Formula & Space group & Theory & Result \\
\hline
triclinic Cs$_{3}$Mo$_{4}$O$_{4}$(PO$_{4}$)$_{3}$ & P1 & HSE06 & calculated least direct gap 1.50 eV \\
monoclinic FeInAlF$_{6}$ & C2 & HSE06 & calculated least direct gap 3.98 eV \\
tetragonal Sr$_{2}$CaPd$_{4}$Bi$_{3}$ & P$\bar{4}$m2 & r2SCAN+rVV10 & formation energy -0.71 eV per atom \\
orthorhombic ScRuPtZn & Pmmm & r2SCAN & unscreened plasma energy of free electrons 4.84 eV; least unscreened plasma energy over polarisations 4.05 eV; lowest plasmon 12.67 eV; sunlight absorbed by an opaque piece 44 %; daylight through a 10 nm film 18 %; width of hyperbolic range 0.00 eV \\
orthorhombic Y$_{12}$Co$_{5}$Te & Immm & r2SCAN & mean Bader charge (Y) 1.14 e; mean Bader charge (Co) -2.15 e; mean Bader charge (Te) -1.71 e \\
monoclinic BaCaLa$_{2}$Te$_{4}$ & P2/m & r2SCAN+rVV10 & interband ε2 (0.5 eV) 7.5; interband ε2 (0.75 eV) 3.5; interband ε2 (1 eV) 1.6; interband ε2 (1.25 eV) 1.9; interband ε2 (1.5 eV) 2.3; interband ε2 (2 eV) 1.6 \\
orthorhombic Ba$_{2}$Pd$_{2}$Bi & Immm & r2SCAN+rVV10 & electrons per atom (filled shells, Ba 5p) 6.0; band centre from the Fermi level (filled shells, Ba 5p) -13.75 eV; electrons per atom (filled shells, Pd 4d) 9.6; band centre from the Fermi level (filled shells, Pd 4d) -2.52 eV; electrons per atom (filled shells, Bi 6s) 1.8; band centre from the Fermi level (filled shells, Bi 6s) -10.69 eV \\
orthorhombic NiCu$_{5}$Zn$_{6}$ & Immm & r2SCAN & colour CIELAB (L*) 88; colour CIELAB (a*) -6; colour CIELAB (b*) 32; colour CIELAB (C*) 32 \\
NiZn2In & Cmcm & r2SCAN & nearest neighbours (Ni–Zn) 2.48 Å; nearest neighbours (Ni–In) 2.58 Å \\
cubic CuSbSe & P2$_{1}$3 & r2SCAN & interband ε2 (0.5 eV) 78; interband ε2 (0.75 eV) 42; interband ε2 (1 eV) 40; interband ε2 (1.25 eV) 34; interband ε2 (1.5 eV) 28; interband ε2 (2 eV) 17 \\
orthorhombic La$_{2}$Ru$_{3}$Sn$_{5}$ & Ibam & r2SCAN & resistivity times mean free path along worst axis 137 ×10⁻¹⁶ Ω m² \\
orthorhombic In$_{3}$Ga$_{8}$Al$_{3}$ & Immm & r2SCAN & colour CIELAB (L*) 95; colour CIELAB (a*) 0.00; colour CIELAB (b*) 0.00; colour CIELAB (C*) 0.00 \\
Rh2O2F3 & C2/c & r2SCAN & states at the Fermi level per eV per atom of its element (Rh 4d) 0.49; states at the Fermi level per eV per atom of its element (O 2p) 0.30; states at the Fermi level per eV per atom of its element (F 2p) 0.047 \\
triclinic TlCu$_{5}$V$_{3}$O$_{13}$ & P$\bar{1}$ & r2SCAN shifted to the HSE06 gap & refractive index at 589 nm (at 20° from c) 2.28; refractive index at 589 nm (at 19° from a) 2.36; refractive index at 589 nm (at 16° from b) 2.43 \\
tetragonal Sr$_{2}$RhPdN & P4/mmm & r2SCAN & formation energy -0.60 eV per atom \\
KNaCo2Cl6 & C2/c & r2SCAN+U+rVV10 & magnetic moment 0.00 μB per atom \\